{"compound": "a free-standing (001) film of 4 cation layers cut from polar orthorhombic (Pca21) Hf0.5Zr0.5O2", "system": "polar axis c, Hf and Zr in alternate planes, with 2 × (O replaced by 2 F) on each face per 26 Å² cell, faces named by its polarization as cut", "method": "one-shot HSE06 on r2SCAN+rVV10 orbitals and geometries", "remark": "not checked against measurements; the film left that phase as it relaxed, and what it became depends on the search; rough, as the bare film leaves this phase", "substitution energy per O replaced with 2 F, relative to the clean slab, with HF as reactant and H2O as by-product (negative if exothermic) [eV]": -2.361}
{"compound": "free-standing HfO2 slab (parent phase: polar orthorhombic Pca21, orientation: (011), cation layers: 8)", "system": "polar axis [001], (1×2) surface cell of 74 Å² with 1 × (F⁻ adsorbed on the P+ surface, F substituted for O on the P− surface)", "method": "one-shot HSE06 on r2SCAN+rVV10 orbitals and geometries", "remark": "not checked against measurements; includes the effect of the field from its faces' net charge; rough, as the bare film leaves this phase", "energy change relative to the clean slab per surface charge pair added, with HF uptake and H2O release (negative if favourable) [eV]": -0.925}